Relaxed structures from a DFT study of a Si vacancy near the interface of SiO2 on relaxed Si0.25Ge0.75(001)

They can include metastable forms and reference structures, such as a clean host or a free molecule. Learned potentials proposed many of the starting structures, and made any amorphous part.

A periodic cell (Ge70H4O72Si65, charge -2), relaxed in r2SCAN:
211
Lattice="11.2212 0 0 0 11.2212 0 0.0683 0.5976 30.4881" pbc="T T T"
O 10.567 5.56 0.066
O 11.14 0.328 0.323
O 5.378 9.3 0.44
O 3.576 11.129 0.417
Ge 6.676 1.182 0.494
Ge 1.67 7.424 0.471
Si 4.8 4.822 0.701
Si 6.684 6.386 0.708
Si 0.977 1.49 0.801
Si 10.089 10.383 0.814
Si 9.639 4.499 0.882
Si 5.891 8.377 1.706
Si 2.768 0.382 1.807
Ge 5.674 2.947 1.927
Ge 2.914 5.821 1.862
Ge 8.35 0.197 2.023
Ge 0.102 8.655 1.95
Ge 11.061 3.047 2.093
Ge 8.315 5.764 2.307
Ge 4.174 1.613 3.322
Ge 1.46 4.42 3.328
Ge 4.31 7.275 3.274
Ge 7.049 9.83 3.313
Ge 1.588 10.038 3.307
Ge 9.859 7.29 3.418
Ge 9.718 1.611 3.511
Ge 7.021 4.207 3.586
Ge 5.595 0.102 4.686
Ge 0.045 0.155 4.746
Si 2.922 8.635 4.736
Si 2.833 3.021 4.755
Ge 0.031 5.801 4.772
Ge 5.579 5.764 4.794
Si 8.481 8.64 4.829
Si 8.445 2.952 4.989
Ge 1.442 1.613 6.141
Ge 1.474 7.243 6.113
Ge 7.002 1.5 6.197
Si 4.18 4.379 6.174
Si 9.867 4.395 6.208
Ge 7.075 7.188 6.151
Si 4.237 9.988 6.151
Si 9.857 10.019 6.182
Ge 5.641 8.62 7.547
Ge 2.856 0.174 7.553
Ge 8.472 0.168 7.625
Ge 0.035 3.001 7.591
Ge 5.598 2.977 7.56
Ge 2.818 5.793 7.56
Ge 8.47 5.781 7.591
Ge 0.034 8.623 7.55
Ge 4.216 1.591 9.024
Ge 1.452 4.374 9.023
Ge 7.043 4.358 8.997
Ge 4.217 7.222 8.966
Ge 9.849 7.232 9.002
Ge 1.446 10.004 9.003
Ge 7.065 9.962 9.025
Ge 9.838 1.651 9.067
Si 2.859 3.007 10.427
Ge 5.613 5.799 10.373
Ge 11.238 5.787 10.414
Si 8.406 8.542 10.425
Si 2.862 8.613 10.384
Ge 5.672 11.414 10.431
Ge 11.226 11.379 10.445
Si 8.502 3.127 10.489
Si 4.266 9.958 11.741
Ge 1.436 1.636 11.803
Ge 7.112 1.668 11.816
Si 4.258 4.37 11.776
Ge 7.219 6.924 11.832
Ge 1.467 7.2 11.77
Si 9.814 9.906 11.754
Si 9.754 4.656 11.931
Ge 5.658 8.47 13.119
Ge 11.18 3.097 13.228
Ge 5.782 3.183 13.231
Ge 2.84 5.713 13.189
Ge 11.073 8.399 13.156
Ge 2.911 11.379 13.173
Ge 8.501 11.363 13.162
Ge 9.61 6.556 14.279
Ge 1.353 9.891 14.354
Ge 4.414 1.642 14.533
Ge 7.097 9.869 14.508
Ge 9.828 1.612 14.637
Ge 7.26 4.752 14.581
Ge 4.173 7.168 14.622
Ge 1.479 4.322 14.734
Ge 8.521 8.327 15.784
Si 2.655 8.562 15.865
Ge 0.083 11.308 15.904
Ge 5.78 11.332 15.946
Si 2.924 2.837 16.02
Si 8.389 3.045 15.954
Ge 11.2 5.766 16.075
Ge 5.572 5.861 16.129
Si 10.322 9.424 17.01
Ge 3.775 10.338 16.972
Si 2.048 0.824 17.076
Si 0.835 7.761 17.193
Si 7.23 1.527 17.292
Si 4.265 4.281 17.373
Si 7.024 7.333 17.408
Ge 9.917 4.146 17.477
H 10.893 3.106 18.05
O 8.413 0.87 18.275
O 7.72 6.252 18.412
O 6.505 8.527 18.45
H 3.978 9.989 18.448
Si 5.561 2.646 18.494
O 3.283 5.012 18.532
O 9.84 9.851 18.55
O 1.869 0.781 18.75
O 1.031 7.646 18.863
O 4.374 1.599 18.971
Si 8.89 5.467 19.195
Si 9.02 11.017 19.307
Si 2.935 1.549 19.691
O 0.883 5.172 19.709
Si 2.371 4.569 19.785
O 9.942 6.584 19.771
O 2.263 2.988 19.921
O 6.252 3.132 19.893
Si 0.323 6.675 19.941
Si 6.677 9.128 19.934
O 7.74 10.336 20.048
O 10.021 0.522 20.396
O 8.178 4.802 20.518
O 5.239 9.664 20.503
Si 6.73 4.229 20.949
O 5.594 5.383 21.022
O 7.163 7.971 20.992
O 3.203 0.916 21.148
O 2.985 5.084 21.188
O 3.989 7.473 21.259
O 0.666 7.163 21.453
Si 4.24 5.935 21.686
Si 4.444 8.951 21.726
Si 10.575 11.41 21.883
O 10.052 9.907 22.147
O 3.151 9.777 22.22
O 0.959 11.389 22.174
Si 2.571 11.292 22.35
O 6.855 3.474 22.369
Si 6.953 7.946 22.594
O 5.555 8.732 22.921
O 9.917 1.208 22.957
Si 0.525 6.893 23.029
O 6.915 6.429 23.141
O 4.258 5.803 23.306
O 11.042 5.474 23.359
O 8.163 8.621 23.386
Si 9.678 9.109 23.483
O 10.783 7.979 23.724
O 3.099 0.624 23.787
O 1.955 6.975 23.766
Si 6.586 3.022 23.881
O 5.204 2.207 24.043
Si 9.348 1.93 24.282
O 7.735 1.967 24.312
O 9.856 3.441 24.288
Si 3.229 6.284 24.458
Si 10.152 4.973 24.61
Si 7.189 5.889 24.644
Si 4.086 1.359 24.841
O 6.598 4.38 24.792
O 8.792 5.822 24.827
O 9.681 10.053 24.761
O 2.806 4.994 25.323
O 3.938 7.37 25.421
O 9.85 1.215 25.651
O 3.197 2.418 25.672
O 6.533 6.956 25.691
O 4.767 11.562 25.922
O 10.984 5.097 25.985
Si 10.248 10.904 25.967
O 0.64 10.766 26.091
Si 3.228 3.859 26.381
Si 5.198 7.573 26.416
O 5.232 9.142 26.846
O 4.665 4.174 27.046
Si 4.524 10.571 27.198
O 9.598 10.317 27.332
O 2.916 10.423 27.359
Si 1.437 11.024 27.484
O 2.193 3.839 27.597
Si 10.736 5.07 27.574
O 1.335 1.378 27.784
O 5.006 6.697 27.765
O 9.23 5.574 27.918
O 10.952 3.555 28.151
Si 5.242 5.148 28.198
O 0.58 6.103 28.239
O 6.807 4.754 28.311
Si 1.189 2.864 28.38
O 5.054 11.161 28.63
Si 10.306 9.762 28.679
O 0.647 10.231 28.654
O 10.343 8.161 28.836
Si 8.075 5.432 29.044
Si 0.183 7.087 29.478
O 4.521 4.952 29.629
H 7.42 2.321 29.725
O 7.537 6.834 29.703
O 1.587 2.835 29.934
O 9.498 10.4 29.914
O 8.671 4.479 30.23
Si 5.106 11.345 30.275
H 2.737 9.038 30.404

A periodic cell (Ge70H4O72Si65), relaxed in HSE06:
211
Lattice="11.2212 0 0 0 11.2212 0 0.0683 0.5976 30.4881" pbc="T T T"
O 10.55 5.587 0.082
O 11.171 0.294 0.398
Ge 6.695 1.157 0.508
Ge 1.67 7.394 0.49
O 5.417 9.286 0.456
O 3.614 11.096 0.477
Si 4.817 4.843 0.748
Si 1.012 1.465 0.809
Si 6.715 6.38 0.778
Si 10.11 10.35 0.839
Si 9.661 4.506 0.909
Si 5.904 8.377 1.737
Si 2.794 0.363 1.842
Ge 5.687 2.927 1.935
Ge 2.922 5.817 1.91
Ge 8.364 0.171 2.046
Ge 0.12 8.625 1.986
Ge 11.097 3.038 2.106
Ge 8.348 5.747 2.372
Ge 4.317 7.273 3.314
Ge 1.603 10.018 3.34
Ge 4.197 1.601 3.361
Ge 1.483 4.398 3.374
Ge 7.07 9.814 3.362
Ge 9.74 1.596 3.522
Ge 9.891 7.273 3.477
Ge 7.03 4.178 3.61
Ge 5.61 11.303 4.731
Ge 0.057 0.132 4.772
Si 2.854 2.998 4.805
Ge 5.59 5.74 4.817
Ge 0.056 5.774 4.829
Si 2.937 8.623 4.784
Si 8.499 8.61 4.884
Si 8.463 2.929 5.012
Ge 7.026 1.484 6.234
Ge 1.456 1.58 6.181
Si 4.203 4.361 6.221
Si 9.877 4.365 6.248
Ge 7.084 7.144 6.196
Ge 1.504 7.22 6.172
Si 4.251 9.965 6.205
Si 9.881 9.992 6.225
Ge 0.045 2.971 7.623
Ge 5.618 2.954 7.607
Ge 8.476 5.73 7.647
Ge 2.854 5.774 7.622
Ge 0.048 8.587 7.609
Ge 5.662 8.585 7.589
Ge 2.86 11.36 7.605
Ge 8.494 11.365 7.652
Ge 4.264 7.192 9.046
Ge 7.089 9.943 9.049
Ge 4.23 1.563 9.061
Ge 9.858 1.605 9.1
Ge 7.076 4.29 9.087
Ge 1.456 4.356 9.05
Ge 9.844 7.188 9.056
Ge 1.463 9.958 9.075
Si 2.863 2.985 10.438
Ge 5.653 5.743 10.458
Ge 11.223 5.729 10.454
Si 2.888 8.576 10.463
Si 8.458 8.579 10.459
Ge 5.675 11.361 10.455
Ge 11.24 11.36 10.497
Si 8.489 2.965 10.565
Ge 1.47 1.613 11.838
Si 4.243 4.334 11.809
Ge 1.476 7.121 11.8
Si 9.812 9.93 11.845
Si 4.279 9.966 11.818
Ge 7.116 1.48 11.95
Si 9.827 4.425 11.937
Ge 7.065 7.192 11.863
Ge 0.035 8.546 13.14
Ge 5.702 3.043 13.213
Ge 2.818 5.649 13.23
Ge 2.963 11.426 13.176
Ge 11.218 2.975 13.267
Ge 5.588 8.547 13.271
Ge 8.52 5.946 13.39
Ge 8.43 11.124 13.445
Ge 1.482 9.98 14.424
Ge 4.379 1.603 14.633
Ge 4.113 7.135 14.634
Ge 9.812 1.543 14.675
Ge 7.039 4.489 14.708
Ge 1.446 4.286 14.754
Ge 9.951 7.446 14.906
Ge 7.023 9.528 15.015
Si 2.715 8.588 15.935
Ge 0.098 11.304 15.94
Si 8.426 3.015 16.007
Si 2.879 2.834 16.089
Ge 5.538 5.881 16.137
Ge 5.743 11.316 16.07
Ge 0.091 5.804 16.177
Si 10.411 9.291 16.854
Ge 3.748 10.37 17.107
Si 2.014 0.826 17.168
Si 6.906 7.655 17.169
Si 7.203 1.544 17.346
Si 0.963 7.762 17.314
Si 4.231 4.295 17.419
Ge 9.861 4.272 17.475
O 8.072 6.802 17.942
H 10.774 3.244 18.155
O 9.582 9.718 18.232
O 8.419 0.881 18.261
O 6.326 8.611 18.375
Si 5.531 2.669 18.54
O 3.268 5.073 18.54
H 3.886 10.001 18.579
O 1.83 0.821 18.826
O 4.328 1.629 18.957
Si 8.824 5.787 18.989
O 1.093 7.718 18.971
Si 8.993 10.909 19.184
Si 2.912 1.611 19.735
O 0.836 5.229 19.655
O 9.939 6.704 19.745
Si 2.325 4.638 19.786
O 2.247 3.058 19.891
O 6.184 3.186 19.927
Si 6.578 9.15 19.886
Si 0.311 6.726 19.991
O 7.707 10.293 19.952
O 7.894 5.14 20.162
O 10.08 11.511 20.256
O 5.176 9.722 20.48
Si 6.647 4.389 20.874
O 7.049 7.972 20.91
O 5.447 5.452 21.006
O 3.224 1.032 21.192
O 2.876 5.172 21.197
O 3.889 7.556 21.26
O 0.629 7.152 21.509
Si 4.126 6.024 21.707
Si 4.392 9.019 21.722
Si 10.594 11.364 21.803
O 0.966 11.481 22.114
O 3.13 9.873 22.221
O 10.176 9.861 22.172
O 6.943 3.664 22.286
Si 2.566 11.387 22.371
Si 6.909 7.987 22.53
O 9.85 1.185 22.797
O 5.523 8.775 22.88
O 6.909 6.483 23.099
Si 0.498 6.887 23.09
O 8.129 8.714 23.239
O 4.179 5.885 23.314
O 11.099 5.434 23.399
Si 9.656 9.095 23.475
O 3.087 0.702 23.808
Si 6.592 3.096 23.764
O 1.913 7.067 23.834
O 10.669 7.898 23.755
O 5.224 2.245 23.911
Si 9.339 1.912 24.155
O 7.734 2.03 24.16
O 9.916 3.395 24.206
Si 3.194 6.364 24.508
Si 10.151 4.92 24.6
Si 7.179 5.912 24.596
O 6.545 4.419 24.719
Si 4.134 1.443 24.808
O 8.776 5.76 24.759
O 9.626 9.985 24.784
O 2.777 5.081 25.377
O 3.953 7.428 25.448
O 9.803 1.175 25.521
O 3.292 2.53 25.637
O 6.548 6.991 25.644
Si 10.219 10.895 25.935
O 4.808 11.652 25.906
O 10.918 5.04 26.008
O 0.613 10.773 26.042
Si 3.241 3.935 26.403
Si 5.242 7.635 26.403
O 5.278 9.213 26.796
O 4.657 4.288 27.085
Si 4.544 10.627 27.157
O 9.607 10.363 27.338
O 2.933 10.466 27.267
Si 1.442 11.033 27.416
O 2.201 3.833 27.608
Si 10.715 5.042 27.599
O 1.334 1.383 27.724
O 5.095 6.789 27.776
O 9.222 5.557 27.972
O 10.96 3.538 28.185
Si 5.256 5.24 28.234
O 0.563 6.083 28.248
Si 1.199 2.845 28.369
O 6.796 4.772 28.386
O 0.682 10.238 28.605
O 5.029 11.161 28.635
Si 10.34 9.78 28.66
O 10.377 8.179 28.818
Si 8.079 5.429 29.104
Si 0.176 7.082 29.471
O 4.518 5.079 29.662
H 7.463 2.313 29.761
O 7.558 6.83 29.78
O 1.605 2.767 29.923
O 9.554 10.392 29.923
O 8.676 4.475 30.288
Si 5.118 11.321 30.278
H 2.746 9.016 30.452

A periodic cell (Ge70H4O72Si65), relaxed in HSE06:
211
Lattice="11.2212 0 0 0 11.2212 0 0.0683 0.5976 30.4881" pbc="T T T"
O 10.628 5.548 0.171
O 11.178 0.335 0.369
O 3.601 11.131 0.447
Ge 6.704 1.167 0.505
Ge 1.722 7.421 0.537
O 5.385 9.301 0.473
Si 4.829 4.834 0.723
Si 0.99 1.517 0.834
Si 6.708 6.389 0.766
Si 10.124 10.386 0.821
Si 9.656 4.492 0.93
Si 5.893 8.374 1.73
Si 2.784 0.384 1.817
Ge 5.692 2.929 1.92
Ge 2.938 5.795 1.901
Ge 8.368 0.174 2.032
Ge 0.123 8.647 1.97
Ge 11.054 3.024 2.159
Ge 8.33 5.749 2.362
Ge 4.197 1.597 3.332
Ge 4.321 7.249 3.305
Ge 7.071 9.807 3.33
Ge 1.602 10.027 3.32
Ge 1.479 4.389 3.355
Ge 9.891 7.274 3.438
Ge 9.715 1.568 3.545
Ge 7.026 4.168 3.595
Si 2.923 8.603 4.748
Ge 5.601 11.286 4.69
Ge 0.047 0.106 4.76
Si 2.844 2.979 4.769
Ge 5.581 5.716 4.8
Ge 0.046 5.767 4.789
Si 8.491 8.596 4.839
Si 8.438 2.913 5.006
Ge 1.448 1.561 6.138
Ge 7.084 7.128 6.14
Ge 1.486 7.198 6.136
Ge 6.999 1.457 6.206
Si 4.186 4.33 6.185
Si 9.87 4.353 6.204
Si 4.244 9.941 6.153
Si 9.864 9.96 6.192
Ge 5.645 8.544 7.522
Ge 2.849 11.33 7.543
Ge 0.034 2.947 7.564
Ge 5.587 2.919 7.571
Ge 2.825 5.731 7.572
Ge 8.466 5.723 7.586
Ge 0.019 8.546 7.57
Ge 8.467 11.324 7.604
Ge 4.199 1.52 9.016
Ge 9.845 1.568 9.015
Ge 1.438 4.306 9.006
Ge 7.053 4.291 8.996
Ge 4.25 7.141 8.968
Ge 9.832 7.141 9.026
Ge 1.453 9.92 8.994
Ge 7.059 9.889 8.985
Si 2.833 2.93 10.4
Si 8.477 2.965 10.425
Ge 5.609 5.689 10.396
Ge 11.211 5.668 10.415
Si 2.86 8.51 10.36
Si 8.414 8.526 10.401
Ge 5.633 11.29 10.388
Ge 11.24 11.325 10.399
Ge 7.057 1.532 11.75
Ge 1.499 7.054 11.724
Si 4.208 9.892 11.737
Si 9.812 9.891 11.711
Ge 1.44 1.548 11.794
Si 4.206 4.28 11.768
Ge 7.019 7.125 11.8
Si 9.799 4.343 11.862
Ge 11.247 8.483 12.992
Ge 5.665 2.964 13.148
Ge 2.896 11.315 13.136
Ge 11.196 2.911 13.22
Ge 2.837 5.616 13.22
Ge 5.453 8.399 13.209
Ge 8.511 11.315 13.164
Ge 8.397 5.755 13.287
Ge 6.783 10.081 14.333
Ge 1.406 9.867 14.39
Ge 4.321 1.51 14.558
Ge 9.934 7.218 14.6
Ge 9.828 1.502 14.691
Ge 1.45 4.182 14.696
Ge 6.922 4.377 14.7
Ge 4.157 6.947 14.779
Si 2.6 8.436 15.893
Si 8.37 2.939 15.975
Ge 11.246 5.685 16.05
Ge 11.143 11.052 15.957
Si 2.8 2.664 16.058
Ge 5.723 11.274 16.119
Ge 5.754 5.845 16.327
Si 9.99 8.917 16.415
Ge 3.694 10.191 17.031
Si 1.919 0.628 17.158
Si 4.296 4.135 17.217
Si 0.709 7.696 17.212
Si 7.261 1.482 17.431
Ge 9.745 4.293 17.423
H 10.678 3.287 18.121
Si 8.515 8.704 18.237
O 8.483 0.787 18.32
O 3.449 4.969 18.406
Si 5.486 2.561 18.518
O 8.358 7.114 18.505
H 3.94 9.815 18.489
O 6.977 9.254 18.573
O 1.828 0.689 18.822
O 4.363 1.418 18.911
O 0.79 7.676 18.874
Si 8.885 5.725 19.161
O 9.403 9.673 19.247
O 1.055 5.182 19.464
Si 2.517 4.556 19.648
Si 2.942 1.495 19.684
Si 8.903 11.18 19.653
O 2.36 2.98 19.752
O 5.86 3.273 19.932
Si 0.411 6.559 19.994
O 7.854 4.953 20.13
O 10.066 6.248 20.14
Si 6.663 9.614 20.139
O 10.062 0.725 20.496
O 5.103 9.825 20.509
O 7.515 10.959 20.496
Si 6.55 4.371 20.869
O 3.052 5.086 21.067
O 5.565 5.613 21.119
O 7.19 8.377 21.069
O 3.199 1 21.185
O 3.874 7.603 21.215
O 0.914 6.953 21.476
Si 4.14 6.079 21.68
Si 4.336 9.058 21.731
Si 10.595 11.582 21.995
O 3.048 9.868 22.244
O 10.054 10.085 22.205
O 6.869 3.604 22.254
O 0.965 11.573 22.265
Si 2.565 11.408 22.413
Si 6.922 8.219 22.662
O 5.444 8.859 22.922
O 9.919 1.374 23.041
Si 0.462 6.802 23.017
O 7 6.683 23.129
O 4.057 5.985 23.287
O 10.46 7.792 23.305
O 11.056 5.36 23.409
Si 9.652 9.153 23.442
O 8.051 9.003 23.488
O 3.139 0.706 23.828
Si 6.55 3.175 23.777
O 5.213 2.296 23.973
O 1.754 7.084 23.955
O 7.726 2.202 24.274
Si 9.307 1.984 24.398
Si 3.11 6.412 24.528
O 6.462 4.557 24.633
Si 7.18 6.012 24.594
O 9.992 3.394 24.68
Si 10.169 4.979 24.71
O 8.759 5.766 24.811
O 10.073 9.795 24.822
Si 4.137 1.467 24.852
O 2.786 5.091 25.384
O 3.903 7.463 25.461
O 9.572 1.008 25.652
O 3.259 2.534 25.675
O 6.524 7.057 25.659
O 4.813 11.679 25.947
O 10.997 5.336 26.042
Si 10.272 10.827 25.999
O 0.648 10.995 26.166
Si 3.266 3.957 26.415
Si 5.2 7.662 26.411
O 5.253 9.232 26.82
O 4.711 4.289 27.047
Si 4.55 10.654 27.193
O 9.641 10.187 27.341
O 2.945 10.502 27.352
Si 1.476 11.109 27.545
Si 10.782 5.148 27.619
O 2.279 3.89 27.668
O 5.065 6.795 27.773
O 1.445 1.435 27.95
O 9.283 5.634 28.001
O 11.01 3.604 28.101
Si 5.289 5.247 28.205
O 6.845 4.823 28.337
O 0.646 6.113 28.343
Si 1.242 2.946 28.434
Si 10.361 9.74 28.71
O 0.69 10.241 28.665
O 5.075 11.188 28.653
O 10.403 8.158 28.962
Si 8.11 5.471 29.093
O 4.566 5.045 29.637
Si 0.234 7.077 29.577
H 7.462 2.32 29.75
O 7.57 6.858 29.779
O 9.546 10.428 29.916
O 1.545 2.962 30.014
O 8.695 4.497 30.27
Si 5.123 11.341 30.29
H 2.794 9.034 30.483

A periodic cell (Ge70H4O72Si65, charge -1, net moment 1 μB), relaxed in HSE06:
211
Lattice="11.2212 0 0 0 11.2212 0 0.0683 0.5976 30.4881" pbc="T T T"
O 10.614 5.546 0.158
O 11.17 0.338 0.361
O 3.589 11.131 0.441
Ge 6.693 1.167 0.504
Ge 1.711 7.423 0.542
O 5.374 9.298 0.466
Si 4.821 4.836 0.722
Si 0.982 1.518 0.834
Si 6.698 6.391 0.766
Si 10.116 10.39 0.821
Si 9.645 4.493 0.929
Si 5.883 8.377 1.73
Si 2.775 0.384 1.817
Ge 5.682 2.931 1.922
Ge 2.93 5.796 1.904
Ge 8.359 0.176 2.033
Ge 0.113 8.651 1.974
Ge 11.046 3.027 2.157
Ge 8.322 5.752 2.361
Ge 4.187 1.599 3.333
Ge 4.314 7.253 3.306
Ge 7.059 9.81 3.33
Ge 1.594 10.031 3.323
Ge 1.469 4.392 3.358
Ge 9.881 7.276 3.442
Ge 9.706 1.572 3.546
Ge 7.016 4.171 3.597
Ge 5.593 11.291 4.695
Ge 0.039 0.112 4.764
Si 2.834 2.982 4.772
Ge 5.574 5.72 4.804
Ge 0.038 5.771 4.794
Si 2.916 8.607 4.752
Si 8.481 8.6 4.841
Si 8.429 2.916 5.008
Ge 1.441 1.565 6.145
Ge 7.075 7.134 6.147
Ge 1.479 7.204 6.141
Ge 6.992 1.461 6.212
Si 4.177 4.334 6.189
Si 9.86 4.356 6.207
Si 4.236 9.945 6.158
Si 9.854 9.963 6.195
Ge 5.639 8.552 7.531
Ge 5.578 2.923 7.577
Ge 0.023 2.95 7.57
Ge 2.819 5.738 7.579
Ge 8.458 5.726 7.592
Ge 11.233 8.554 7.574
Ge 2.842 11.334 7.55
Ge 8.46 11.326 7.613
Ge 4.196 1.52 9.026
Ge 9.837 1.571 9.025
Ge 1.43 4.311 9.009
Ge 7.046 4.294 9.002
Ge 9.824 7.147 9.031
Ge 4.244 7.15 8.978
Ge 1.445 9.925 9.003
Ge 7.052 9.894 9.001
Si 2.825 2.935 10.401
Si 8.459 2.961 10.434
Ge 5.608 5.698 10.403
Ge 11.205 5.674 10.419
Si 2.861 8.526 10.372
Si 8.412 8.528 10.414
Ge 5.628 11.297 10.406
Ge 11.231 11.328 10.41
Ge 1.499 7.059 11.726
Si 9.797 9.908 11.731
Ge 7.068 1.518 11.775
Ge 1.439 1.55 11.8
Si 4.202 4.284 11.766
Ge 7.003 7.139 11.816
Si 4.217 9.885 11.761
Si 9.79 4.344 11.861
Ge 11.245 8.488 12.989
Ge 5.654 2.962 13.142
Ge 2.905 11.328 13.143
Ge 11.186 2.911 13.219
Ge 2.84 5.623 13.223
Ge 5.496 8.46 13.237
Ge 8.445 11.269 13.195
Ge 8.394 5.763 13.285
Ge 1.412 9.867 14.385
Ge 4.329 1.516 14.58
Ge 9.948 7.206 14.601
Ge 7.03 9.817 14.576
Ge 9.806 1.483 14.658
Ge 1.446 4.183 14.69
Ge 6.917 4.375 14.69
Ge 4.179 6.971 14.749
Si 2.617 8.442 15.889
Ge 11.135 11.053 15.939
Si 2.784 2.665 16.041
Si 8.363 2.927 15.959
Ge 5.735 11.266 16.037
Ge 0.04 5.685 16.051
Ge 5.741 5.842 16.313
Si 9.985 8.909 16.388
Ge 3.719 10.21 17.01
Si 1.916 0.624 17.139
Si 4.278 4.135 17.194
Si 0.721 7.7 17.199
Si 7.231 1.464 17.395
Ge 9.737 4.291 17.398
H 10.659 3.291 18.122
Si 8.505 8.706 18.205
O 8.46 0.789 18.308
O 3.442 4.96 18.406
Si 5.478 2.563 18.484
O 8.344 7.119 18.497
H 3.926 9.827 18.475
O 6.968 9.253 18.567
O 1.822 0.686 18.81
O 4.358 1.425 18.909
O 0.799 7.669 18.869
Si 8.877 5.726 19.134
O 9.39 9.672 19.229
O 1.043 5.167 19.463
Si 2.507 4.546 19.64
Si 8.89 11.179 19.628
Si 2.936 1.49 19.669
O 2.347 2.972 19.768
O 5.849 3.286 19.9
Si 0.402 6.551 19.974
O 7.849 4.963 20.124
O 10.057 6.248 20.121
Si 6.662 9.613 20.128
O 10.053 0.714 20.481
O 5.103 9.825 20.513
O 7.513 10.956 20.494
Si 6.539 4.375 20.84
O 3.042 5.083 21.061
O 5.558 5.617 21.116
O 7.187 8.378 21.068
O 3.194 0.987 21.172
O 3.863 7.604 21.21
O 0.902 6.934 21.466
Si 4.129 6.078 21.666
Si 4.332 9.056 21.725
Si 10.588 11.584 21.978
O 6.85 3.602 22.229
O 3.045 9.863 22.248
O 10.043 10.094 22.221
O 0.957 11.566 22.255
Si 2.558 11.404 22.398
Si 6.916 8.219 22.655
O 5.435 8.85 22.922
O 9.924 1.394 23.018
Si 0.441 6.786 23.001
O 7.001 6.683 23.125
O 4.042 5.987 23.277
O 10.434 7.774 23.277
O 11.035 5.346 23.408
Si 9.641 9.142 23.44
O 8.04 9.005 23.492
O 3.125 0.708 23.819
Si 6.537 3.174 23.75
O 1.728 7.071 23.95
O 5.203 2.291 23.962
O 7.717 2.203 24.244
Si 9.295 1.979 24.375
Si 3.092 6.408 24.514
O 6.447 4.552 24.614
Si 7.166 6.006 24.584
O 9.978 3.383 24.701
Si 10.154 4.97 24.712
Si 4.127 1.464 24.84
O 8.743 5.755 24.818
O 10.081 9.745 24.836
O 2.778 5.087 25.375
O 3.88 7.461 25.453
O 9.542 0.977 25.613
O 3.254 2.532 25.671
O 6.502 7.047 25.65
O 4.804 11.677 25.937
O 10.987 5.335 26.04
Si 10.257 10.812 25.987
O 0.631 11.007 26.157
Si 3.259 3.955 26.408
Si 5.18 7.658 26.4
O 5.235 9.229 26.808
O 4.703 4.29 27.043
Si 4.537 10.653 27.184
O 9.628 10.191 27.34
O 2.93 10.506 27.334
Si 1.463 11.115 27.535
Si 10.774 5.152 27.618
O 2.271 3.891 27.661
O 5.045 6.795 27.765
O 1.435 1.44 27.942
O 9.274 5.637 27.998
O 11.003 3.608 28.102
Si 5.278 5.249 28.201
O 6.836 4.831 28.328
O 0.639 6.118 28.337
Si 1.236 2.949 28.433
O 5.059 11.184 28.645
Si 10.352 9.744 28.708
O 0.681 10.244 28.653
O 10.396 8.161 28.956
Si 8.1 5.475 29.091
O 4.558 5.046 29.633
Si 0.227 7.081 29.576
H 7.447 2.314 29.744
O 7.559 6.861 29.775
O 9.539 10.432 29.913
O 1.541 2.961 30.01
O 8.683 4.498 30.265
Si 5.111 11.34 30.287
H 2.778 9.034 30.474
